Simulation summary

| crystal | system | functional | remark | result |
|---|---|---|---|---|
| otherwise H-passivated Si(001)-(2×1) surface | band of the Si-C stretch of CH3 bonded to Si (mixed with the wag of SiH2 bonded to C and Ge; one mode per cell) at the reacting site after the step SiH3CH3(g) → SiH2CH3* + H* (at the two atoms of one dimer (bare Ge and bare Ge)), cell area 2.4 nm² | DFT-PBEsol | the product may have lower forms | mean length of the stretching bonds 1.874 Å |
| hydroxylated α-cristobalite SiO<sub>2</sub>(101) (single silanols, 4.9 OH/nm²) | band of the symmetric C-H stretch of CH3 bonded to N (2 modes per cell) at the reacting site after the step O-H* + SiMe2(NMe2)2 → O-SiMe2(NMe2)* + HNMe2, cell area 1.6 nm² | r2SCAN+rVV10 | the product may have lower forms | mean length of the stretching bonds 1.098 Å; Cartesian force constant between the bond's two atoms (along the bond) 28.5 eV/Å² |